First-principles data

pristine (110) facet of W, ordered monolayer of the carboxylic acid C13H23F3O2 (R-COOH → RCOO* + ½ H2, R = 12,12,12-trifluorododecyl), Γ = 4.04 molecules nm⁻², 2/cell / rev-vdW-DF2 (remark: not checked against measurements) / substrate workfunction (WF) before SAM deposition 5.12 eV
In replacing Hf near the interface of an amorphous HfO2 layer on amorphous In3GaZn2O8, 8-coordinated site (all O) in amorphous HfO2, 0.7 Å away from interface 2 / HISS (remark: one site in one model; includes a wider rearrangement of the stack; involves a charge at which the stack's own anions bond to each other; the same calculation in HSE06 missed its lab check) / effective correlation energy U for defect charge q = 0 -0.11 eV
amorphous 3:2:1 indium-gallium-zinc oxide, Ga atom (neighbours O at 1.87, 1.89, 1.95 and 2.20 Å; H at 1.62 Å; nearest metal Zn at 3.03 Å; 1.62 Å from the defect) at an O vacancy holding one H (charge -1; as H on metal; the missing O was bonded to 1 In, 1 Ga and 2 Zn; nearest metals Ga at 1.8 Å, Zn at 1.8 Å, In at 2.4 Å, Zn at 2.4 Å and Ga at 2.6 Å) / r2SCAN (remark: not checked against measurements; a learned potential made the glass; it may ionize in a larger cell; metals trap two of the electrons, and in HSE06 such forms are almost never as stable as charge +1; without the cell's charged background, about 0.2 eV higher per unit of positive charge; with the core hole its sign may differ) / initial-state Ga 1s binding energy relative to the average for gallium in the defect-free film -0.04 eV / initial-state gallium 1s core-electron binding energy minus that of the same atom without the defect 0.07 eV
hydroxylated α-Al2O3(0001), with 15.3 bridging OH per nm², C atom (in a molecule with no bond to the surface; bonded to 3 H and C) of intact adsorbed SiMe3(OEt), coverage 0.73 per nm² / HSE06 ΔSCF on r2SCAN+rVV10 geometries (remark: its lab check passed, but had no case like this) / binding energy Eb of the carbon 1s level with respect to the vacuum level of the surface without adsorbates (calibrated to one measured line) 289.71 eV
a shorted capacitor of wurtzite Al0.67Sc0.33N (0001) between Ti-ended TiN(111) electrodes, 8 cation planes thick, ordered alloy with zigzag chains of the rarer cation, rock-salt TiN strained to fit the film, abrupt single-domain model, with 1/3 N removed and 1/3 O added for each outermost cation at its top interface, polarized toward the top interface, planes counted from the interface that the polarization points away from / r2SCAN+rVV10 (remark: not checked against measurements; the electrode is strained by up to 5.6%) / mean cation Bader charge q_Bader in cation plane 1 2.14 e / mean cation Bader charge q_Bader in cation plane 2 2.23 e / mean cation Bader charge q_Bader in cation plane 3 2.23 e / mean cation Bader charge q_Bader in cation plane 4 2.23 e / mean cation Bader charge q_Bader in cation plane 5 2.23 e / mean cation Bader charge q_Bader in cation plane 6 2.22 e
α-Si3N4 (space group P31c), manganese in an interstitial position (Mn_i) / HSE06 (remark: a lower state may be missing; a charge may not be stable; the carriers may be the host's own; a further charge may be stable; this method missed its lab check) / lower limit of the stable charge states -4 e
initially bare Nb(110), after adsorbing 13.0 H per nm², 0.92 nm² cell / rev-vdW-DF2//r2SCAN+rVV10 (remark: r2SCAN+rVV10 missed its lab check on level shifts) / Φ 4.66 eV / work function change relative to the unmodified surface -0.06 eV
HCl-assisted oxidation by H2O2 in water of the Si-Ge bond in a Si(GeH3)3-GeH3 cluster representing SiGe, 3 extra waters included explicitly, relative to the preassociated etchant at 1 M, single-step oxidation path / PBE0-D3(BJ)/SMD//B3LYP-D4 (remark: this method missed its lab check; the change with temperature is unreliable; ωB97M-V's barriers for Ge and SiGe are far above those from measured etch rates) / log10 of the reaction rate per bond in 1/s from the Eyring equation at 80 °C with the preassociated etchant complex at 1 M -8.6
Si-doped AlSb (F-43m, 6.25% of Al sites substituted, 1.1×10²¹ cm⁻³), ordered neutral dopants, r2SCAN+rVV10 lattice parameters of the pristine host, spin-orbit coupling neglected / LAK on r2SCAN geometries (remark: not checked against measurements; its carriers are neither clearly free nor bound) / calculated average majority-spin in-gap impurity band energy relative to the VBM 1.54 eV / calculated bottom of the majority-spin impurity band in the band gap, measured from the valence band maximum 1.09 eV / calculated top of the majority-spin in-gap impurity band relative to the VBM 1.68 eV / in-gap impurity band filling (majority spin) 79 % / dopant (Si) contribution to the spin-majority defect band in the gap 18 % / proportion of the impurity-induced majority-spin gap states on the silicon atom's nearest neighbours 45 %
4H-SiC (space group P63mc), yttrium-for-silicon substitution (YSi), 4H, Si(k) site, neutral charge state, 1 unpaired electron, defect concentration 1 × 10²⁰ cm⁻³, directionally averaged / HSE06 (partly with r2SCAN force constants) + T-matrix and Boltzmann transport (remark: the same calculation in r2SCAN missed its lab check; leaves out scattering by the defect's spin or reorientation; rough, as its electronic state depends on the k-points) / loss of lattice thermal conductivity (LTC) at 300 K 69 % / Δ(1/κ) at 300 K 4.8 m K/kW
reaction Ti(CH3CH(CH3)O)4* → Ti(CH3CH(CH3)O)3(CH3C(CH3)O)* + H* on Si-terminated C54-TiSi2(111) precovered with 7.7 CH3 per nm², simulation cell of 1.82 nm² in the surface plane / optB88-vdW//rev-vdW-DF2 (remark: the same calculation in rev-vdW-DF2 missed its lab check on clean surfaces' barriers; the surface itself rearranges; an adsorbed state may be short-lived; a lower path may have been missed) / forward barrier Ea,fwd, referenced to the adsorbed reactant 2.13 eV
amorphous GaZnO_x (Ga/Zn = 2/1), O atom (bonded to 3 Ga; 3.39 Å from the defect) at interstitial H (charge -1; as H on metal; nearest metals Ga at 1.5 Å, Ga at 2.6 Å, Ga at 2.8 Å, Ga at 3.1 Å and Zn at 3.1 Å) / r2SCAN (remark: not checked against measurements; a learned potential made the glass; usually not the lowest form at this charge; includes a lasting rearrangement of the glass; without the cell's charged background, about 0.2 eV higher per unit of positive charge; with the core hole its sign may differ) / initial-state O 1s binding energy relative to the average for oxygen in the defect-free film -0.11 eV / initial-state oxygen 1s core-electron binding energy minus that of the same atom without the defect -0.47 eV
CuAu-I ordered InGaAs2 (space group P-4m2), Te on As's site next to Zn on Ga's site, In and Ga in alternate (001) planes (the real alloy is mostly random), charge 0, atom: Te with 1 Ga at 2.69 Å, 1 Zn at 2.74 Å and 2 In at 2.82 to 2.83 Å, part of the defect / PBEsol ΔSCF on r2SCAN geometries (remark: such values missed their lab check, which had only other elements; one k-point can split like atoms by about 0.3 eV) / Te 3d binding energy minus that of tellurium substituting for arsenic in charge state +1 -0.36 eV
antipolar orthorhombic (Pbca) ZrO2 with Al on 12.5% of the cation sites and compensating vacancies on 3.12% of the O sites, with the dopants filling adjacent cation planes in turn, normal to the polar phase's a axis, stress-free, Zr28Al4O62 cell / r2SCAN+rVV10 / ECN of Al 5.1 / average bond distance of Al to its bonded neighbors 1.907 Å / ECN of Zr 6.7 / average bond distance of Zr to its bonded neighbors 2.141 Å / ECN of O 3.2 / average bond distance of O to its bonded neighbors 2.103 Å
the aqueous cleavage of the Si-C bond of SiF3-CH2OH (a cluster model of a low-k film, as made or after a plasma) by OH⁻, 3 further explicit waters, etchant at 1 mol/L, associative path / ωB97M-V/C-PCM//B3LYP-D4 (remark: this method missed its lab check; the change with temperature is unreliable) / log10 of the reaction rate per bond in 1/s from the Eyring equation at 80 °C with 1 M etchant -7.5
amorphous InGaO_x (In/Ga = 1/2), O atom (bonded to 1 In and 3 Ga; 3.89 Å from the defect) at interstitial H (charge +1; as a hydroxyl; nearest metals Ga at 2.3 Å, Ga at 2.4 Å, In at 2.8 Å, Ga at 3.0 Å and Ga at 3.0 Å) / HSE06 on r2SCAN geometries (remark: such values missed their lab check; a learned potential made the glass) / ¹⁷O C_Q -2.45 MHz
tetragonal perovskite BaTiO3, palladium in an interstitial position (Pd_i) / HSE06 (remark: the perfect host is probably unstable at 0 K) / nearest-neighbor Pd-O distance (charge state +3) 1.90 Å / nearest-neighbor Pd-O distance (charge state +2) 1.99 Å / nearest-neighbor Pd-O distance (charge state +1) 2.13 Å / nearest-neighbor Pd-O distance (charge state 0) 1.99 Å
amorphous GaZnO_x (Ga/Zn = 1/2), Ga atom (bonded to 4 O; 3.78 Å from the defect) at an O vacancy holding two H (charge +2; as one H on metal and a hydroxyl; the missing O was bonded to 4 Zn; nearest metals Zn at 1.8 Å, Zn at 1.9 Å, Zn at 2.1 Å, Zn at 2.4 Å and Zn at 3.4 Å) / HSE06 on r2SCAN geometries (remark: such values missed their lab check; a learned potential made the glass) / ⁷¹Ga quadrupole coupling constant (C_Q) 23.0 MHz
the aqueous equilibrium [HfF(OH)3(H2O)3] ⇌ [HfF(OH)4(H2O)]⁻ + H2O + H⁺ / PBE0-D3(BJ)/SMD//B3LYP-D4 with 12 explicit outer waters (remark: the same calculation in ωB97M-V/SMD missed its lab check; the method's mean absolute error on like measurements is 2.2 log units) / pKa value at 25 °C 4.3
AlN (space group P63mc), cleavage fracture along a (10-10) sheet of Ni_i defects, wurtzite, 1.62 Ni atoms/nm² (1 per 4 primitive surface cells), charge-neutral supercell, cleaved across an interlayer spacing of 1.79 Å, both faces terminated by Al and N / r2SCAN / energy per unit area to pull the two halves far apart without relaxation 5.495 J/m2
amorphous Ga-Zn oxide (Ga:Zn = 5:1), O atom (bonded to 1 Ga and 2 Zn; 3.58 Å from the defect) at an O vacancy (charge 0; the missing O was bonded to 3 Ga and 1 Zn; nearest metals Ga at 1.4 Å, Ga at 1.8 Å, Zn at 2.6 Å, Ga at 2.8 Å and Ga at 3.5 Å) / r2SCAN (remark: not checked against measurements; a learned potential made the glass; includes a lasting rearrangement of the glass; with the core hole its sign may differ) / initial-state O 1s binding energy relative to the average for oxygen in the defect-free film -0.37 eV / initial-state oxygen 1s core-electron binding energy minus that of the same atom without the defect 0.03 eV
amorphous InZnO_x (In/Zn = 2/1), O atom (bonded to 3 In and 1 Zn; 3.86 Å from the defect) at interstitial H (charge -1; as H on metal; nearest metals In at 1.8 Å, In at 1.8 Å, In at 3.2 Å, In at 3.5 Å and In at 3.6 Å) / HSE06 on r2SCAN geometries (remark: such values missed their lab check; a learned potential made the glass; usually not the lowest form at this charge; includes a lasting rearrangement of the glass) / ¹⁷O C_Q 2.10 MHz
amorphous Ga2O3, Ga atom (bonded to 5 O at 1.88 to 2.25 Å), defect-free, quenched sample 8 / r2SCAN (remark: such values missed their lab check; a learned potential made the glass) / ⁷¹Ga quadrupole coupling constant (C_Q) 22.6 MHz / quadrupolar asymmetry parameter ηQ 0.60
the product complex of the gas-phase protolysis Ir(NH2)F5 + NH3 → Ir(NH2)2F4 + HF, quartet / ωB97X-D3(BJ) / length of the Ir–F bond that is cleaved in the reaction 3.67 Å / Mayer bond order of the Ir–F bond broken in the reaction 0.00 / length of the H–N bond that is cleaved in the reaction 2.70 Å / Mayer bond order of the H–N bond broken in the reaction 0.00 / d(Ir–N) for the bond formed by the reaction 1.95 Å / Mayer bond order (MBO) of the Ir–N bond created during the reaction 1.00
TiAl3 (space group I4/mmm), tungsten diffusion by exchange with a vacancy, W substituting for Al together with an Al vacancy as the initial state, whose lowest-energy solute-vacancy complex places W on an Ti site / RPBE on r2SCAN geometries (remark: not checked against measurements; a lower, disordered structure isn't counted; the host rearranges differently round the pair and the lone vacancy) / impurity–vacancy binding energy (positive if attractive) 0.57 eV
diamond cubic Si (space group Fd-3m), Sb on Si's site next to interstitial C, net spin 0 μB at charge +1 and 1 μB at charge 0 / HSE06 / mass-weighted displacement ΔQ between charge states +1 and 0 2.00 amu^½ Å / largest atom displacement on changing charge state, +1/0 0.31 Å
Rh(CH2CHCH2)(CO)2(ads) → Rh(CH2CHCH2)(CO)(ads) + CO(ads) on Rh(100) / harmonic transition-state theory on rev-vdW-DF2 (remark: this method missed its lab check on barriers; it probably has a faster way to split) / log10 of the rate constant of the forward reaction in s⁻¹ at 200 °C 12.2 / log10 of the rate constant of the forward reaction in s⁻¹ at 300 °C 12.4 / log10 of the rate constant of the forward reaction in s⁻¹ at 400 °C 12.6 / log10 of the reverse rate constant in s⁻¹ at 300 °C, per site at unit coverages 9.3 / log10 of the reaction probability per incident gas molecule at 300 °C 0.0
amorphous SiO2 with 4.1 OH per nm², reaction O-H* + SiH3(NsBu2) → O-SiH3* + HNsBu2 (first ligand exchange; NsBu2 = di-sec-butylamido), 1.45 nm² cell / HSE06-D3(BJ)//r2SCAN+rVV10 with a ωB97M-V cluster correction (remark: r2SCAN+rVV10 missed its lab check on barriers; one patch of a glass that a learned potential made) / Ea from an intermediate 0.13 eV / barrier height measured from the separated reactants -0.98 eV / Ea,rev (from adsorbed products) 0.53 eV / overall barrier height including desorption, max(Ej − Ei) over all states i and later states j 0.79 eV
C (space group Fd-3m), Ge on C's site next to O on C's site, charge -2, Cs symmetry / PBEsol at r2SCAN's lattice / oxygen–carbon bond distance in the defect center 1.268 Å
amorphous As2Se3, one NH3 molecule, at one cell's bottleneck, centred 2.41 Å from the nearest atom of the undisturbed glass, closest contact H to Se 2.35 Å / r2SCAN+rVV10 (remark: not checked against measurements; a learned potential made the glass; a lower path may be missing) / permeation barrier (highest point on the lowest-barrier path through the glass, relative to the free gas) 0.35 eV / diffusion activation energy ED (maximum along the most favourable pathway through the glass, measured from the most stable site) 0.89 eV / ZPE correction to the permeation barrier 0.08 eV
monoclinic ZrO2, space group P21/c, with La on 6.25% and Nb on 6.25% of cation sites, polar-phase (001) in-plane lattice, ε∥ = 0%, this phase in its lowest-energy epitaxial orientation, single quasirandom Zr28La2Nb2O64 supercell / HSE06 on r2SCAN+rVV10 geometries (remark: not checked against measurements) / film energy relative to the polar orthorhombic phase (Pca2_1) film -32.7 meV per formula unit
F-modified m-ZrO2(001) with 7.5 nm⁻² bridge-bonded F, after 2:1 F-for-O substitution of 1.9 O nm⁻², lateral cell area of 1.07 nm² / HSE06//r2SCAN+rVV10 (remark: a rebuilt layer, which a real surface needn't reach) / highest occupied state of the slab's upper half relative to the vacuum level -9.72 eV / LUMO level of the upper half of the slab relative to vacuum -4.07 eV